First-principles data

When the (110) face of Lu-Re-Ni-Al compound LuReNiAl (F-43m) (d_slab = 4.4 Å) is calculated with vdW-DF, the density of states within about 0.2 eV of the Fermi energy is 0.895 states/eV per atom.
We ran optB86b-vdW on a (001) film of CuZr2 (about 11 Å thick, with Hf for the outermost Zr) and found that its density of states within about 0.2 eV of the Fermi energy is 1.354 states/eV per atom, its electron spin polarization in an energy window around EF is -1.10 % and its largest atomic spin magnetic moment is 0.471 Bohr magnetons.
When the (100) face of Ta-Nb compound Ta5Nb (P2/m) (d_slab = 11.4 Å) is calculated with r²SCAN, the density of states within about 0.2 eV of the Fermi energy is 1.053 states/eV per atom.
When the Nb-Ru-Al compound NbRu2Al (P4/mmm) is calculated with PBEsol, the density of states within about 0.2 eV of the Fermi energy is 0.291 states/eV per atom and the average Fermi velocity is 4.628 10⁵ m/s.
When a (100)-oriented film of RuB2 (ruthenium boride) (approx. thickness 7 Å, Ir instead of the outermost Ru) is calculated with PBEsol, the density of states within about 0.2 eV of the Fermi energy is 0.310 states/eV per atom.
We ran PBE on the (100) face of FeB-type SiTi (d_slab = 12.9 Å) and found that its density of states within about 0.2 eV of the Fermi energy is 0.531 states/eV per atom.
When a sheet of CuSnO2 (P4mm) (1 layer) is calculated with LDA (remark: doubtful), the density of states within about 0.2 eV of the Fermi energy is 0.248 states/eV per atom.
When a 2D sheet of ReS2Te2W (Pm) (layer count 2) is calculated with LDA, the density of states within about 0.2 eV of the Fermi energy is 0.428 states/eV per atom.